Calculated properties

Sc4Al3GaO12 (space group R3) was studied in rSCAN (remark: doubtful: it includes the strain energy of another functional's geometry), where its energy of formation equals -3.40 eV/atom.
Within r2SCAN, Pb2Si2GeC3 (space group No. 42) (remark: doubtful: it includes the strain energy of another functional's geometry) is found to have an energy of formation of 0.72 eV/atom.
Zr4CaSrBa2O12 (space group No. 139) was studied in LDA (remark: doubtful: it includes the strain energy of another functional's geometry), where its energy of formation equals -3.62 eV/atom.
Within MACE-MPA-0 (machine-learned potential), ordered Si0.375Ge0.625 (space group No. 8) is found to have an energy of formation of 0.09 eV/atom.
MgCd4Te5 (space group Imm2) was studied in PBE, where its energy of formation equals -0.54 eV/atom.
Fe2SbAsS2 (space group No. 2) was studied in SCAN (remark: doubtful: it includes the strain energy of another functional's geometry), where its energy of formation equals -0.36 eV/atom.
Within PBEsol, Ga2PAs (space group P-4m2) is found to have an energy of formation of -0.35 eV/atom.
Within LDA, Al2GaN3 (space group No. 36) (remark: doubtful: it includes the strain energy of another functional's geometry) is found to have an energy of formation of -1.43 eV/atom.
Within PBEsol, Pb2SnHfO6 (space group P4mm) is found to have an energy of formation of -2.01 eV/atom.
Within PBEsol, TaTiSi2 (space group No. 187) is found to have an energy of formation of -0.45 eV/atom.
Within PBE+D3, rocksalt zinc oxide (remark: doubtful: it includes the strain energy of another functional's geometry) is found to have an energy of formation of -1.33 eV/atom. Measurements on ZnO (wurtzite, P63mc) find a formation enthalpy of -350 kJ/mol (300 K).
Within PET-OMat-S (machine-learned potential), Al2B3N5 (space group No. 5) is found to have an energy of formation of -1.09 eV/atom.
Within rev-vdW-DF2, ordered W0.25Mo0.75O3 (space group No. 38) is found to have an energy of formation of -2.10 eV/atom.
Within LDA+SOC, IrTiSi2 (space group No. 26) (remark: doubtful: it includes the strain energy of another functional's geometry) is found to have an energy of formation of -0.58 eV/atom.
NbTa5C3N3 (space group No. 38) was studied in LDA (remark: doubtful: it includes the strain energy of another functional's geometry), where its energy of formation equals -0.87 eV/atom.
Within LDA, SiGeO4 (space group P63mc) is found to have an energy of formation of -2.21 eV/atom.
Within revPBE, PbTiSr2O6 (space group No. 99) (remark: doubtful: it includes the strain energy of another functional's geometry) is found to have an energy of formation of -2.19 eV/atom.
Within r2SCAN, In2La6CO (space group No. 123) (remark: doubtful: it includes the strain energy of another functional's geometry) is found to have an energy of formation of -1.05 eV/atom.
Within RPBE, TiSnSrBaO6 (space group No. 216) is found to have an energy of formation of -2.43 eV/atom.
Al3Ga2As4Sb (space group No. 160) was studied in PBE+D4 (remark: doubtful: it includes the strain energy of another functional's geometry), where its energy of formation equals -0.30 eV/atom.
Within LDA, an isolated sheet of rhombohedral bismuth triiodide (1L) is found to have an energy of formation of -0.77 eV/atom.
Within LDA, NiPt2CoSi2 (space group No. 160) (remark: doubtful: it includes the strain energy of another functional's geometry) is found to have an energy of formation of -0.49 eV/atom.
magnesium aluminate spinel was studied in PBEsol, where its energy of formation equals -3.02 eV/atom. In experiments on it, the formation enthalpy is -552.6 kcal/mol, or -3.423 eV/atom (spinel, 298.15 K, equilibrium).
Within r²SCAN+SOC, a sheet of NbWSe4 (space group Cm) (1 layer) (remark: doubtful: it includes the strain energy of another functional's geometry) is found to have an energy of formation of -0.75 eV/atom.